{"formula": "Ir₂Si₃S₃", "sg": "R3̄", "xc": "r²SCAN", "density ρ [g/cm^3]": 6.89, "formation energy ΔE_cp relative to the most competing phases [meV atom⁻¹]": 1, "cohesive energy (E_coh) [eV atom⁻¹]": 5.36}
{"formula": "Cu2GaAlTe4", "sg": "Pmn21", "xc": "r²SCAN", "shear elastic modulus [GPa]": 27, "elastic modulus [GPa]": 70}
{"formula": "Pb₂O₃", "sg": "R3c", "xc": "r2SCAN+rVV10", "total (electronic + ionic) dielectric constant ε_0 for screening of a point charge": 38.6}
{"formula": "InSnI₃", "sg": "R3̄", "xc": "HSE06+D3", "net magnetization [μB/atom]": 0.0}
{"formula": "SnOF₂", "sg": "C2/c", "xc": "r2SCAN+rVV10", "formation energy per atom [eV atom⁻¹]": -2.4}
{"formula": "Co₂TaAl", "sg": "P6₃/mmc", "xc": "r²SCAN", "bulk elastic modulus [GPa]": 187}
{"formula": "KTlBa5Nb8O26", "sg": "Cm", "xc": "r²SCAN", "V/N [Å3/atom]": 16}
{"formula": "wurtzite-derived ZnSiN₂", "case": "B_Si center", "xc": "the study of a defect (r2SCAN, against HSE06's band edges)", "defect formation enthalpy at mid-gap E_F under the growth conditions most favourable to the defect [eV]": 2.15}
{"formula": "Ir₅ZnAl₃Si", "sg": "C2/m", "xc": "r²SCAN", "density ρ [g/cm^3]": 14.20, "formation energy ΔE_cp relative to the most competing phases [meV atom⁻¹]": 74, "cohesive energy (E_coh) [eV atom⁻¹]": 6.03, "total density of states (TDOS) at E_F [per eV per atom]": 0.26}
{"formula": "Lu₁₂BiTa₃O₂₈", "sg": "P2", "xc": "r2SCANh", "calculated band gap [eV]": 3.4}
{"formula": "Mn₆SnO₈", "sg": "Fm3̄m", "case": "ion: Cu, by: interstitial, directions: 1", "xc": "HSE06 (on a learned potential's structures, which DFT didn't relax again where its forces were small, with any size correction from that potential's own relaxations, and in HSE06's lattice)", "E_m (Cu_i, lowest-barrier path, HSE06) [eV]": 3.60}
{"formula": "Zr2MnIr5B2", "sg": "P4/mbm", "case": "elements: metals", "xc": "r²SCAN", "minimum anti-site pair energy [eV]": 1.51}
{"formula": "Ni₉Rh₂O₁₃", "sg": "C2/m", "xc": "r²SCAN", "V/N [Å3/atom]": 10}
{"formula": "CsMgAlTe3", "sg": "C2/c", "case": "(001) surface", "xc": "r2SCAN+rVV10", "ionization potential [eV]": 4.8}
{"formula": "Cu₃SbTe", "sg": "P4/nmm", "case": "(001) face", "xc": "r²SCAN", "work function φ [eV]": 4.8}
{"formula": "NbAsO₄", "sg": "P2₁/c", "case": "(100) face", "xc": "r2SCAN+D3", "surface energy [J m⁻²]": 0.3}
{"formula": "LaCuZn", "sg": "Pnma", "xc": "r²SCAN", "net magnetization [μB/atom]": 0.0}
{"formula": "Ag₂Nb₃O₇F₃", "sg": "P2₁", "case": "(100) face", "xc": "r²SCAN", "ionisation energy I at the semilocal level [eV]": 8.31, "E_vac − E_CBM (semilocal DFT) [eV]": 6.25}
{"formula": "NdNiSb2", "sg": "P4/nmm", "xc": "r²SCAN", "formation energy per atom [eV atom⁻¹]": -0.8}
{"formula": "β-ZnCl₂", "sg": "P2₁/c", "xc": "HSE06", "calculated band gap [eV]": 5.6}
{"formula": "LiCu3AlSbO6", "sg": "P-6c2", "xc": "HSE06", "calculated band gap [eV]": 2.5}
{"formula": "IrAsSe", "sg": "Pca21", "case": "(010) surface", "xc": "r2SCAN+rVV10", "ionization potential [eV]": 5.5}
{"formula": "MnPd₄Cd₃", "sg": "P2₁/m", "xc": "r²SCAN", "calculated band gap [eV]": 0.0}
{"formula": "Ba3PaTa5O18", "sg": "P321", "xc": "r²SCAN", "net magnetization [μB/atom]": 0.0}
{"formula": "Sc₂S₃", "sg": "Fddd", "xc": "GW (G0W0@r2SCAN)", "calculated band gap [eV]": 2.5, "lab value": "band gap = 2.78 eV"}
{"formula": "BiGaS3", "sg": "Pm", "xc": "r2SCAN+rVV10", "V/N [Å3/atom]": 24}
{"formula": "ZnGa2AlGeN5", "sg": "P1", "xc": "HSE06", "calculated band gap [eV]": 3.0}
{"formula": "MgInO(PO₄)", "sg": "P1̄", "xc": "r2SCAN+rVV10", "shear elastic modulus [GPa]": 61, "elastic modulus [GPa]": 156}
{"formula": "Sc₂Ge₃Br₁₂", "sg": "P31m", "case": "nonmagnetic calculation", "xc": "r2SCAN+rVV10", "V/N [Å3/atom]": 30}
{"formula": "Zr₂Mo₃C₅", "sg": "P6̄m2", "case": "(101̄3) face", "xc": "r²SCAN", "surface energy [J m⁻²]": 2.7}
{"formula": "BiGaF₈", "sg": "C2/m", "xc": "an optimally tuned hybrid (PBE-based, with a spin-orbit correction)", "calculated difference between the minimum direct gap and the fundamental gap with the optimally tuned hybrid functional [eV]": 0.08}
{"formula": "Li2PbTe2", "sg": "P-3m1", "case": "(01-11) surface", "xc": "r²SCAN", "ionization potential [eV]": 4.8}